the Boltzmann equation for a metal (on r2SCAN's electron-phonon coupling, with PBEsol's spin-orbit correction) gives SrLa4Te5 [I4/mmm] an electronic mean free path ℓ at T = 300 K from r²SCAN, with any spin–orbit coupling correction included of 5.3 nm, a phonon-limited electrical resistivity at 300 K of 37.30 μΩ cm, an electrical resistivity of a square nanowire 8 nm wide at 300 K (r2SCAN, with any SOC correction) of 48.8 μΩ cm, an electron transport relaxation time τ_tr at 300 K (Drude model, r2SCAN, incl. any SOC correction) of 8.1 fs, a ρ_max/ρ_min over directions (r2SCAN, SOC-corrected where applicable) of 1.66 and an electrical resistivity due to phonon scattering at 300 K in the direction of highest conductivity (r²SCAN plus any spin-orbit coupling correction) of 32.35 μΩ cm.
phonons alone in r2SCAN, at 300 K gives ScNiCu2 [I4/mmm] an electronic mean free path ℓ at T = 300 K from r²SCAN, with any spin–orbit coupling correction included of 13.7 nm and a phonon-limited electrical resistivity at 300 K of 11.37 μΩ cm.
phonons alone in r2SCAN, at 300 K gives La3ZnO [Imma] an electronic mean free path ℓ at T = 300 K from r²SCAN, with any spin–orbit coupling correction included of 2.6 nm and a phonon-limited electrical resistivity at 300 K of 96.77 μΩ cm.
the Boltzmann equation for a metal (on r2SCAN's electron-phonon coupling, with PBEsol's spin-orbit correction) predicts that TaMo3 [Fm-3m] has an electronic mean free path ℓ at T = 300 K from r²SCAN, with any spin–orbit coupling correction included of 14.4 nm, an intrinsic (phonon-limited) resistivity ρ_e-ph at T = 300 K (r²SCAN plus SOC correction, if any) of 6.33 μΩ cm, an electrical resistivity of a square nanowire 8 nm wide at 300 K (r2SCAN, with any SOC correction) of 17.4 μΩ cm, an electron transport relaxation time τ_tr at 300 K (Drude model, r2SCAN, incl. any SOC correction) of 15.3 fs, a ρ_max/ρ_min over directions (r2SCAN, SOC-corrected where applicable) of 1.00 and an electrical resistivity due to phonon scattering at 300 K in the direction of highest conductivity (r²SCAN plus any spin-orbit coupling correction) of 6.33 μΩ cm.
phonons alone in r2SCAN, at 300 K predicts that Sc3ZnO [Pm-3m] has an electronic mean free path ℓ at T = 300 K from r²SCAN, with any spin–orbit coupling correction included of 9.2 nm and an intrinsic (phonon-limited) resistivity ρ_e-ph at T = 300 K (r²SCAN plus SOC correction, if any) of 23.69 μΩ cm.
phonons alone in r2SCAN, at 300 K gives NiRhBe2 [Fm-3m] an electronic mean free path ℓ at T = 300 K from r²SCAN, with any spin–orbit coupling correction included of 25.8 nm and an intrinsic (phonon-limited) resistivity ρ_e-ph at T = 300 K (r²SCAN plus SOC correction, if any) of 3.80 μΩ cm.
phonons alone in r2SCAN, at 300 K predicts that LaZr4N5 [I4/m] has an electronic mean free path ℓ at T = 300 K from r²SCAN, with any spin–orbit coupling correction included of 3.9 nm and an intrinsic (phonon-limited) resistivity ρ_e-ph at T = 300 K (r²SCAN plus SOC correction, if any) of 25.60 μΩ cm.
the Boltzmann equation for a metal (on r2SCAN's electron-phonon coupling, with PBEsol's spin-orbit correction) gives Sc3Sb2Se [Immm] an electronic mean free path ℓ at T = 300 K from r²SCAN, with any spin–orbit coupling correction included of 8.9 nm, an intrinsic (phonon-limited) resistivity ρ_e-ph at T = 300 K (r²SCAN plus SOC correction, if any) of 24.59 μΩ cm, an electrical resistivity of a square nanowire 8 nm wide at 300 K (r2SCAN, with any SOC correction) of 38.8 μΩ cm, an electron transport relaxation time τ_tr at 300 K (Drude model, r2SCAN, incl. any SOC correction) of 14.5 fs, an electrical resistivity anisotropy ratio (max/min) of 1.08 and a phonon-limited electrical resistivity at 300 K in the lowest-resistivity direction of 23.62 μΩ cm.
the Boltzmann equation for a metal (on r2SCAN's electron-phonon coupling, with PBEsol's spin-orbit correction) gives Heusler Ni2HfAl [Fm-3m] an electronic mean free path ℓ at T = 300 K from r²SCAN, with any spin–orbit coupling correction included of 3.1 nm, a phonon-limited electrical resistivity at 300 K of 37.50 μΩ cm, an electrical resistivity of a square nanowire 8 nm wide at 300 K (r2SCAN, with any SOC correction) of 43.5 μΩ cm, an electron transport relaxation time τ_tr at 300 K (Drude model, r2SCAN, incl. any SOC correction) of 6.1 fs, a ρ_max/ρ_min over directions (r2SCAN, SOC-corrected where applicable) of 1.00 and an electrical resistivity due to phonon scattering at 300 K in the direction of highest conductivity (r²SCAN plus any spin-orbit coupling correction) of 37.50 μΩ cm.
phonons alone in r2SCAN, at 300 K predicts that Ti4AlC3 [P63/mmc] has an electronic mean free path ℓ at T = 300 K from r²SCAN, with any spin–orbit coupling correction included of 14.9 nm and a phonon-limited electrical resistivity at 300 K of 16.70 μΩ cm.
phonons alone in r2SCAN, at 300 K predicts that Ti4BN2 [Cmcm] has an electronic mean free path ℓ at T = 300 K from r²SCAN, with any spin–orbit coupling correction included of 5.7 nm and a phonon-limited electrical resistivity at 300 K of 39.32 μΩ cm.
the Boltzmann equation for a metal (on r2SCAN's electron-phonon coupling, with PBEsol's spin-orbit correction) predicts that Ta3Be2 [P4/mbm] has an electronic mean free path ℓ at T = 300 K from r²SCAN, with any spin–orbit coupling correction included of 3.1 nm, a phonon-limited electrical resistivity at 300 K of 33.47 μΩ cm, an electrical resistivity of a square nanowire 8 nm wide at 300 K (r2SCAN, with any SOC correction) of 28.8 μΩ cm, an electron transport relaxation time τ_tr at 300 K (Drude model, r2SCAN, incl. any SOC correction) of 7.0 fs, a ρ_max/ρ_min over directions (r2SCAN, SOC-corrected where applicable) of 1.89 and an electrical resistivity due to phonon scattering at 300 K in the direction of highest conductivity (r²SCAN plus any spin-orbit coupling correction) of 22.94 μΩ cm.
the Boltzmann equation for a metal (on r2SCAN's electron-phonon coupling, with PBEsol's spin-orbit correction) predicts that CaTaN2 [R-3m] has an electronic mean free path ℓ at T = 300 K from r²SCAN, with any spin–orbit coupling correction included of 1.8 nm, a phonon-limited electrical resistivity at 300 K of 65.46 μΩ cm, an electrical resistivity of a square nanowire 8 nm wide at 300 K (r2SCAN, with any SOC correction) of 65.4 μΩ cm, an electron transport relaxation time τ_tr at 300 K (Drude model, r2SCAN, incl. any SOC correction) of 2.6 fs, a ρ_max/ρ_min over directions (r2SCAN, SOC-corrected where applicable) of 1.84 and an electrical resistivity due to phonon scattering at 300 K in the direction of highest conductivity (r²SCAN plus any spin-orbit coupling correction) of 55.52 μΩ cm.
phonons alone in r2SCAN, at 300 K predicts that SrCa2Mg [P4mm] has an electronic mean free path ℓ at T = 300 K from r²SCAN, with any spin–orbit coupling correction included of 11.5 nm and an intrinsic (phonon-limited) resistivity ρ_e-ph at T = 300 K (r²SCAN plus SOC correction, if any) of 15.50 μΩ cm.
the Boltzmann equation for a metal (on r2SCAN's electron-phonon coupling, with PBEsol's spin-orbit correction) predicts that Sc3SnN2 [P6_3/mmc] has an electronic mean free path ℓ at T = 300 K from r²SCAN, with any spin–orbit coupling correction included of 15.6 nm, a phonon-limited electrical resistivity at 300 K of 15.01 μΩ cm, an electrical resistivity of a square nanowire 8 nm wide at 300 K (r2SCAN, with any SOC correction) of 24.3 μΩ cm, an electron transport relaxation time τ_tr at 300 K (Drude model, r2SCAN, incl. any SOC correction) of 24.8 fs, a ρ_max/ρ_min over directions (r2SCAN, SOC-corrected where applicable) of 6.83 and an electrical resistivity due to phonon scattering at 300 K in the direction of highest conductivity (r²SCAN plus any spin-orbit coupling correction) of 10.74 μΩ cm.
the Boltzmann equation for a metal (on r2SCAN's electron-phonon coupling, with PBEsol's spin-orbit correction) predicts that HfNiBe4 [P-6m2] has an electronic mean free path ℓ at T = 300 K from r²SCAN, with any spin–orbit coupling correction included of 7.4 nm, a phonon-limited electrical resistivity at 300 K of 20.64 μΩ cm, an electrical resistivity of a square nanowire 8 nm wide at 300 K (r2SCAN, with any SOC correction) of 19.5 μΩ cm, an electron transport relaxation time τ_tr at 300 K (Drude model, r2SCAN, incl. any SOC correction) of 11.9 fs, a ρ_max/ρ_min over directions (r2SCAN, SOC-corrected where applicable) of 2.71 and an electrical resistivity due to phonon scattering at 300 K in the direction of highest conductivity (r²SCAN plus any spin-orbit coupling correction) of 11.96 μΩ cm.